{"compound": "SrMg", "space_group": "Pm3̄m", "method": "r2SCAN", "ρ [g/cm^3]": 2.51, "formation energy ΔE_cp relative to the most competing phases [meV/atom]": 37, "cohesive energy E_c [eV atom⁻¹]": 1.80, "density of states at the Fermi level [per eV per atom]": 0.89}
{"compound": "Pd₂₃AuSb₁₂Te₁₂", "space_group": "R3", "method": "r2SCAN", "ρ [g/cm^3]": 9.12, "formation energy ΔE_cp relative to the most competing phases [meV/atom]": 14, "cohesive energy E_c [eV atom⁻¹]": 3.62, "density of states at the Fermi level [per eV per atom]": 0.44}